Calculated properties

With r2SCAN+rVV10, we obtain for NiBa2As3 (No. 69) a mean net atomic charge of Ba from Bader analysis of 1.31 e, a mean net atomic charge of Ni from Bader analysis of -0.22 e and a mean net atomic charge of As from Bader analysis of -0.80 e.

With DFT (r2SCAN), we obtain for LaRbF4 (No. 123) a mean net atomic charge of Rb from Bader analysis of 0.91 e, a mean net atomic charge of La from Bader analysis of 2.37 e and a mean net atomic charge of F from Bader analysis of -0.82 e.

With DFT (r2SCAN), we obtain for RuFeLa2Si2 (No. 115) a mean net atomic charge of La from Bader analysis of 1.23 e, a mean net atomic charge of Fe from Bader analysis of -0.27 e, a mean net atomic charge of Ru from Bader analysis of -1.16 e and a mean net atomic charge of Si from Bader analysis of -0.52 e.

With DFT (r2SCAN), we obtain for La2CCl (No. 166) a mean net atomic charge of La from Bader analysis of 1.49 e, a mean net atomic charge of C from Bader analysis of -2.09 e and a mean net atomic charge of Cl from Bader analysis of -0.88 e.

With r2SCAN+rVV10, we obtain for Ca7SeCl12 (No. 148) a mean net atomic charge of Ca from Bader analysis of 1.59 e, a mean net atomic charge of Se from Bader analysis of -1.45 e and a mean net atomic charge of Cl from Bader analysis of -0.80 e.

Calculations on TiOF (P2/m) with r2SCAN+U yield a mean net atomic charge of Ti from Bader analysis of 2.10 e, a mean net atomic charge of O from Bader analysis of -1.34 e and a mean net atomic charge of F from Bader analysis of -0.76 e.

Calculations on B2 InYb with DFT (r2SCAN) yield a mean net atomic charge of Yb from Bader analysis of 1.23 e and a mean net atomic charge of In from Bader analysis of -1.23 e.

Calculations on Al2SrBa2Si2 (No. 71) with DFT (r2SCAN) yield a mean net atomic charge of Ba from Bader analysis of 1.13 e, a mean net atomic charge of Sr from Bader analysis of 1.35 e and a mean net atomic charge of Si from Bader analysis of -2.24 e.

Calculations on Sn6Zn3La2 (No. 63) with DFT (r2SCAN) yield a mean net atomic charge of La from Bader analysis of 1.43 e, a mean net atomic charge of Zn from Bader analysis of -0.12 e and a mean net atomic charge of Sn from Bader analysis of -0.42 e.

Calculations on Pt5MgSc6 (No. 71) with DFT (r2SCAN) yield a mean net atomic charge of Sc from Bader analysis of 1.61 e, a mean net atomic charge of Mg from Bader analysis of 1.40 e and a mean net atomic charge of Pt from Bader analysis of -2.21 e.

Calculations on Ga2InY (No. 123) with DFT (r2SCAN) yield a mean net atomic charge of Y from Bader analysis of 1.48 e, a mean net atomic charge of In from Bader analysis of -0.30 e and a mean net atomic charge of Ga from Bader analysis of -0.59 e.

With DFT (r2SCAN), we obtain for Al15Er4Gd (No. 166) a mean net atomic charge of Gd from Bader analysis of 1.06 e, a mean net atomic charge of Er from Bader analysis of 1.18 e and a mean net atomic charge of Al from Bader analysis of -0.38 e.

With DFT (r2SCAN), we obtain for Sn2ZnF6 (No. 14) a mean net atomic charge of Zn from Bader analysis of 1.51 e, a mean net atomic charge of Sn from Bader analysis of 1.59 e and a mean net atomic charge of F from Bader analysis of -0.78 e.

Calculations on In2La2Ba (No. 127) with DFT (r2SCAN) yield a mean net atomic charge of Ba from Bader analysis of 1.03 e, a mean net atomic charge of La from Bader analysis of 1.00 e and a mean net atomic charge of In from Bader analysis of -1.51 e.

Calculations on Sr2Pd6Bi (C2/m) with DFT (r2SCAN) yield a mean net atomic charge of Sr from Bader analysis of 1.38 e, a mean net atomic charge of Pd from Bader analysis of -0.48 e and a mean net atomic charge of Bi from Bader analysis of 0.15 e.

With DFT (r2SCAN), we obtain for MgTlRbF6 (No. 74) a mean net atomic charge of Rb from Bader analysis of 0.94 e, a mean net atomic charge of Tl from Bader analysis of 1.95 e, a mean net atomic charge of Mg from Bader analysis of 1.79 e and a mean net atomic charge of F from Bader analysis of -0.78 e.

Calculations on NiCo2Ge (No. 139) with DFT (r2SCAN) yield a mean net atomic charge of Co from Bader analysis of 0.11 e, a mean net atomic charge of Ni from Bader analysis of -0.17 e and a mean net atomic charge of Ge from Bader analysis of -0.05 e.

With DFT (r2SCAN), we obtain for Pt2CaBaAs2 (No. 164) a mean net atomic charge of Ba from Bader analysis of 1.33 e, a mean net atomic charge of Ca from Bader analysis of 1.48 e, a mean net atomic charge of Pt from Bader analysis of -0.93 e and a mean net atomic charge of As from Bader analysis of -0.48 e.

Calculations on TmNi2B2C (thulium nickel borocarbide) (No. 139) with DFT (r2SCAN) yield a mean net atomic charge of Tm from Bader analysis of 1.82 e, a mean net atomic charge of Ni from Bader analysis of -0.13 e, a mean net atomic charge of B from Bader analysis of 0.49 e and a mean net atomic charge of C from Bader analysis of -2.54 e.

Calculations on In7Mg12Sr2 (No. 147) with DFT (r2SCAN) yield a mean net atomic charge of Sr from Bader analysis of 1.36 e, a mean net atomic charge of Mg from Bader analysis of 1.36 e and a mean net atomic charge of In from Bader analysis of -2.71 e.

Calculations on SrHfS3 (strontium hafnium sulfide) (No. 148) with r2SCAN+rVV10 yield a mean net atomic charge of Sr from Bader analysis of 1.56 e, a mean net atomic charge of Hf from Bader analysis of 2.28 e and a mean net atomic charge of S from Bader analysis of -1.28 e.

Calculations on NaMn2VF8 (Cmmm) with r2SCAN+U yield a mean net atomic charge of Na from Bader analysis of 0.91 e, a mean net atomic charge of Mn from Bader analysis of 1.67 e, a mean net atomic charge of V from Bader analysis of 2.13 e and a mean net atomic charge of F from Bader analysis of -0.80 e.

Calculations on PuCaLi2Cl8 (No. 2) with r2SCAN+U yield a mean net atomic charge of Li from Bader analysis of 0.90 e, a mean net atomic charge of Ca from Bader analysis of 1.62 e, a mean net atomic charge of Pu from Bader analysis of 2.31 e and a mean net atomic charge of Cl from Bader analysis of -0.72 e.

With DFT (r2SCAN), we obtain for Co5MnHf2B2 (No. 127) a mean net atomic charge of Hf from Bader analysis of 1.66 e, a mean net atomic charge of Mn from Bader analysis of 0.43 e, a mean net atomic charge of Co from Bader analysis of -0.49 e and a mean net atomic charge of B from Bader analysis of -0.64 e.